Simulation summary

DFT (r2SCAN) run on Sc5BS4 in No. 87 finished: interband ε2 (3 eV) = 5.7, interband ε2 (5 eV) = 6.3
r2SCAN+rVV10 run on CuAu2GeTe4 in No. 82 finished: interband ε2 (0.5 eV) = 5.7, interband ε2 (0.75 eV) = 12, interband ε2 (1 eV) = 16, interband ε2 (1.25 eV) = 11, interband ε2 (1.5 eV) = 10, interband ε2 (2 eV) = 5.2
DFT (r2SCAN) run on LaNi in No. 63 finished: interband ε2 (3 eV) = 14, interband ε2 (5 eV) = 5.7
DFT (r2SCAN) run on La2Cd3Sn3 in No. 47 finished: interband ε2 (3 eV) = 8.8, interband ε2 (5 eV) = 7.5
DFT (r2SCAN) run on TaV5 in No. 194 finished: interband ε2 (0.5 eV) = 80, interband ε2 (0.75 eV) = 54, interband ε2 (1 eV) = 45, interband ε2 (1.25 eV) = 41, interband ε2 (1.5 eV) = 43, interband ε2 (2 eV) = 42
DFT (r2SCAN) run on Ba6Sn2Ge in P-62m finished: interband ε2 (0.5 eV) = 6.2, interband ε2 (0.75 eV) = 4.4, interband ε2 (1 eV) = 11, interband ε2 (1.25 eV) = 18, interband ε2 (1.5 eV) = 21, interband ε2 (2 eV) = 14
DFT (r2SCAN) run on IrInSn2 in No. 63 finished: interband ε2 (3 eV) = 20, interband ε2 (5 eV) = 12
DFT (r2SCAN) run on MgNiPt2 in No. 139 finished: interband ε2 (0.5 eV) = 44, interband ε2 (0.75 eV) = 28, interband ε2 (1 eV) = 32, interband ε2 (1.25 eV) = 37, interband ε2 (1.5 eV) = 27, interband ε2 (2 eV) = 21
DFT (r2SCAN) run on V2MoMn in No. 225 finished: interband ε2 (3 eV) = 29, interband ε2 (5 eV) = 13
r2SCAN+rVV10 run on Pt2SnTe3 in No. 164 finished: interband ε2 (3 eV) = 14, interband ε2 (5 eV) = 6.3
DFT (r2SCAN) run on TiNb6Au in No. 38 finished: interband ε2 (0.5 eV) = 122, interband ε2 (0.75 eV) = 75, interband ε2 (1 eV) = 57, interband ε2 (1.25 eV) = 48, interband ε2 (1.5 eV) = 35, interband ε2 (2 eV) = 26
DFT (r2SCAN) run on BaMg2In2 in I4/mmm finished: interband ε2 (0.5 eV) = 27, interband ε2 (0.75 eV) = 17, interband ε2 (1 eV) = 15, interband ε2 (1.25 eV) = 16, interband ε2 (1.5 eV) = 18, interband ε2 (2 eV) = 18
DFT (r2SCAN) run on La4Sn5Ge2 in No. 10 finished: interband ε2 (0.5 eV) = 88, interband ε2 (0.75 eV) = 55, interband ε2 (1 eV) = 38, interband ε2 (1.25 eV) = 30, interband ε2 (1.5 eV) = 23, interband ε2 (2 eV) = 18
DFT (r2SCAN) run on TbAuSn in P63mc finished: interband ε2 (3 eV) = 14, interband ε2 (5 eV) = 8.5
DFT (r2SCAN) run on La3Zn7Ga4 in No. 12 finished: interband ε2 (3 eV) = 15, interband ε2 (5 eV) = 7.4
DFT (r2SCAN) run on Hf2Ni2Sn in No. 127 finished: interband ε2 (0.5 eV) = 20, interband ε2 (0.75 eV) = 32, interband ε2 (1 eV) = 38, interband ε2 (1.25 eV) = 39, interband ε2 (1.5 eV) = 25, interband ε2 (2 eV) = 24